Computed values

Formula, Symmetry, Case, Functional, Remark, Substitutional energy [eV]
Y4PSe2S, P2/m, "Br substituting for S, 1 in 4", rev-vdW-DF2, doubtful: it includes the strain energy of another functional's geometry, 2.2
Ni3Bi2Se2, "I2_13, no. 199", "S_Se, 1 out of 8", r2SCAN, -, -0.4
ZrPtSi2, "Cmcm, no. 63", "As_Si (3-fold site), 1 out of 36", PBEsol, -, 0.9
barium tellurate, "P2_1/c, no. 14", "Se_O (site 3 of 4), 1 out of 32", PBEsol, doubtful: the cell isn't fully relaxed, 3.2
Mn5Si3-type Y5Si3, -, "K_Y (15-fold site), 1 out of 20", r2SCAN, -, 2.7
Pt9Sn2Sb, P4/mmm, "Al substituting for Pt (site 2 of 4), 1 in 18", PET-OMat-S (machine-learned potential), -, -0.9
V3C, Cmcm, "S substituting for C, 1 in 6", r2SCAN+rVV10, -, -0.7
Cs2ScCl5, P4/mmm, "Zr substituting for Sc, 1 in 4", PBEsol, -, 1.9
GeBi2Te4, "R-3m, no. 166", "W_Bi, 1 out of 8", HSE06, doubtful: it includes the strain energy of another functional's geometry, 1.8
W3MoS5Te3, "P3m1, no. 156", "Bi_Te (site 1 of 3), 1 out of 9", rVV10, -, 0.9
Al6C3N2, R-3m, "Pt substituting for Al (next to 1 C and 3 N), 1 in 24", PET-OMat-S (machine-learned potential), -, 5.2
BeCd3Se4, P-43m, "Tl substituting for Cd, 1 in 12", PET-OMat-S (machine-learned potential), -, 1.3
Nb3S, C2, "Ta substituting for Nb (4-fold site), 1 in 24", PBEsol, -, 0.3
MgPt5P, "P4/mmm, no. 123", "Sb_P, 1 out of 4", SevenNet-0 (machine-learned potential), -, 1.4
Cd7Se5Te2, "R3m, no. 160", "Li_Cd (site 7 of 7), 1 out of 21", r2SCAN+D3(BJ)-ATM, -, -0.1
AuCu7Sn8, "P2/m, no. 10", "Bi_Sn (site 3 of 3), 1 out of 16", HSE06, -, 0.3